Formula & Space group & Theory & Remark & Result \\
\hline
GdSbO4 & P2/c, No. 13 & GGA-PBEsol & - & shear modulus (Hill average) 71.20 GPa; Young's modulus (Hill average) 180.5 GPa; largest spin moment on one atom 6.855 μB; Poisson's ratio (Hill average) 0.268; longitudinal speed of sound in a polycrystal 5.497 km/s; transverse speed of sound in a polycrystal 3.096 km/s \\
SnSO3 & P21/m, No. 11 & LDA & doubtful: the cell is unstable against strain in DFT & shear modulus (Hill average) 26.17 GPa; Young's modulus (Hill average) 70.28 GPa; Poisson's ratio (Hill average) 0.343; longitudinal speed of sound in a polycrystal 4.704 km/s; transverse speed of sound in a polycrystal 2.300 km/s; elastic Debye temperature 324.3 K \\
CdZn3Se3Te & Imm2, No. 44 & Stillinger-Weber (force field) & - & shear modulus (Hill average) 30.47 GPa; Young's modulus (Hill average) 79.16 GPa; highest zone-centre vibration of the computed cell 315.8 cm⁻¹; energy relative to the R3m order 2.315 meV/atom; Poisson's ratio (Hill average) 0.299; longitudinal speed of sound in a polycrystal 4.397 km/s \\
LaAg3AuSi2 & Amm2, No. 38 & SevenNet-l3i5 (machine-learned potential) & - & shear modulus (Hill average) 24.22 GPa; Young's modulus (Hill average) 66.70 GPa; Poisson's ratio (Hill average) 0.377; longitudinal speed of sound in a polycrystal 3.759 km/s; transverse speed of sound in a polycrystal 1.672 km/s; elastic Debye temperature 208.4 K \\
Sc2TiSbO6 & R3, No. 146 & MACE-MPA-0 (machine-learned potential) & - & shear modulus (Hill average) 45.58 GPa; Young's modulus (Hill average) 123.5 GPa; elastic constant C11 221.2 GPa; elastic constant C12 139.3 GPa; elastic constant C13 99.87 GPa; elastic constant C33 178.7 GPa \\
Na3TaSe4 & I-42m, No. 121 & LDA & - & shear modulus (Hill average) 3.22 GPa; Young's modulus (Hill average) 9.26 GPa; elastic constant C11 30.59 GPa; elastic constant C12 21.94 GPa; elastic constant C13 21.56 GPa \\
In2Ga5As7 & R3m, No. 160 & PET-OMat-S+D3(BJ) (machine-learned potential) & - & shear modulus (Hill average) 32.25 GPa; Young's modulus (Hill average) 82.20 GPa; elastic constant C11 107.5 GPa; elastic constant C12 38.39 GPa; elastic constant C13 32.90 GPa; elastic constant C33 123.4 GPa \\
Al2NP & Pmn21, No. 31 & SOGGA11 & - & shear modulus (Hill average) 45.58 GPa; Young's modulus (Hill average) 121.7 GPa; Poisson's ratio (Hill average) 0.335; Vickers hardness (empirical estimate) 6.882 GPa; longitudinal speed of sound in a polycrystal 8.051 km/s; transverse speed of sound in a polycrystal 4.011 km/s \\
Ta6Sn2As & P-62m, No. 189 & PET-MAD-S 1.6 (machine-learned potential) & - & shear modulus (Hill average) 63.20 GPa; Young's modulus (Hill average) 167.3 GPa; elastic constant C11 245.5 GPa; elastic constant C12 116.5 GPa; elastic constant C13 127.9 GPa; elastic constant C33 196.8 GPa \\
MnGe & Pm-3m, No. 221 & GGA-PBEsol & doubtful: the cell is unstable against strain in DFT & shear modulus (Hill average) 40.49 GPa; Young's modulus (Hill average) 113.4 GPa; elastic constant C11 277.8 GPa; elastic constant C12 144.4 GPa; elastic constant C44 28.64 GPa; Poisson's ratio (Hill average) 0.400 \\
In2Ga3As4Sb & R3m, No. 160 & PET-OMat-S (machine-learned potential) & - & shear modulus (Hill average) 27.71 GPa; Young's modulus (Hill average) 70.17 GPa; elastic constant C11 90.96 GPa; elastic constant C12 31.98 GPa; elastic constant C13 25.82 GPa; elastic constant C33 101.4 GPa \\
ZrAl6 & Fm-3m, No. 225 & PET-MAD-S 1.6 (machine-learned potential) & - & shear modulus (Hill average) 51.70 GPa; Young's modulus (Hill average) 127.6 GPa; elastic constant C11 134.7 GPa; elastic constant C12 52.72 GPa; elastic constant C44 60.40 GPa; Poisson's ratio (Hill average) 0.234 \\
Mg3N2 & P63/mmc, No. 194 & LDA & - & shear modulus (Hill average) 77.05 GPa; Young's modulus (Hill average) 189.4 GPa; elastic constant C11 218.5 GPa; elastic constant C12 98.01 GPa; elastic constant C13 49.19 GPa \\
Mn2GeCl6 & P-31m, No. 162 & rev-vdW-DF2 & - & shear modulus (Hill average) 11.47 GPa; Young's modulus (Hill average) 29.49 GPa; elastic constant C11 60.53 GPa; elastic constant C12 20.01 GPa; elastic constant C13 10.83 GPa; elastic constant C33 24.96 GPa \\
Y3RhPd2Ga3 & P-62m & PET-OMAD-S (machine-learned potential) & - & shear modulus (Hill average) 33.27 GPa; Young's modulus (Hill average) 89.74 GPa; elastic constant C11 143.4 GPa; elastic constant C12 67.88 GPa; elastic constant C13 88.27 GPa; elastic constant C33 114.3 GPa \\
HgPbSTe & R3m, No. 160 & SevenNet-0 (machine-learned potential) & - & shear modulus (Hill average) 5.63 GPa; Young's modulus (Hill average) 15.81 GPa; elastic constant C11 45.71 GPa; elastic constant C12 25.75 GPa; elastic constant C13 18.54 GPa; elastic constant C33 35.27 GPa \\
RhPd2Pt2 & C2/m, No. 12 & MACE-MPA-0 (machine-learned potential) & - & shear modulus (Hill average) 70.77 GPa; Young's modulus (Hill average) 190.9 GPa; Poisson's ratio (Hill average) 0.348; longitudinal speed of sound in a polycrystal 4.440 km/s; transverse speed of sound in a polycrystal 2.141 km/s; elastic Debye temperature 289.3 K \\
Pd5GeP & P4/mmm, No. 123 & PET-OMAD-S (machine-learned potential) & - & shear modulus (Hill average) 55.16 GPa; Young's modulus (Hill average) 150.1 GPa; elastic constant C11 240.7 GPa; elastic constant C12 172.5 GPa; elastic constant C13 136.3 GPa; elastic constant C33 245.8 GPa \\
PbCd2SnTe4 & Pmmm, No. 47 & SevenNet-l3i5 (machine-learned potential) & - & shear modulus (Hill average) 20.77 GPa; Young's modulus (Hill average) 53.64 GPa; Poisson's ratio (Hill average) 0.291; longitudinal speed of sound in a polycrystal 3.172 km/s; transverse speed of sound in a polycrystal 1.721 km/s; elastic Debye temperature 181.2 K \\
Ba3Ti2O3S4 & P63, No. 173 & CHGNet 0.3.0 (machine-learned potential) & - & shear modulus (Hill average) 11.22 GPa; Young's modulus (Hill average) 30.48 GPa; elastic constant C11 51.83 GPa; elastic constant C12 31.95 GPa; elastic constant C13 25.91 GPa; elastic constant C33 51.63 GPa \\
V7Rh6 & R-3m, No. 166 & SevenNet-0 (machine-learned potential) & - & shear modulus (Hill average) 64.50 GPa; Young's modulus (Hill average) 176.9 GPa; elastic constant C11 356.9 GPa; elastic constant C12 198.3 GPa; elastic constant C13 141.8 GPa; elastic constant C33 379.8 GPa \\
FePd5 & P4/mmm & EAM (force field) & - & shear modulus (Hill average) 52.50 GPa; Young's modulus (Hill average) 144.2 GPa; elastic constant C11 280.0 GPa; elastic constant C12 127.7 GPa; elastic constant C13 169.3 GPa; elastic constant C33 214.7 GPa \\
FePtBi6 & C2/m, No. 12 & PET-OMat-S (machine-learned potential) & - & shear modulus (Hill average) 26.87 GPa; Young's modulus (Hill average) 68.27 GPa; Poisson's ratio (Hill average) 0.270; longitudinal speed of sound in a polycrystal 2.821 km/s; transverse speed of sound in a polycrystal 1.583 km/s; elastic Debye temperature 170.4 K \\
Cu2Tl2SiGeSe8 & C2, No. 5 & SevenNet-0+D3(BJ) (machine-learned potential) & - & shear modulus (Hill average) 9.41 GPa; Young's modulus (Hill average) 25.92 GPa; Poisson's ratio (Hill average) 0.377; longitudinal speed of sound in a polycrystal 2.850 km/s; transverse speed of sound in a polycrystal 1.266 km/s; elastic Debye temperature 144.3 K \\